Calculated properties

Crystal; Space group; Method; Remark; Mixing energy relative to SnSi3 and SnPb3 in the R3m structure [meV/atom]
ordered Sn0.5Si0.5Pb; R3m, No. 160; r²SCAN; doubtful: the cell and its end members may not have kept one structure; 151.8